Ba2Ca3Bi2O2 in P-4m2; MACE-MPA-0 (machine-learned potential) (remark: doubtful: the cell and its end members may not have kept one structure); energy of mixing from Ba5Bi2O2 and Ca5Bi2O2 in the P4/mmm structure 52.30 meV/atom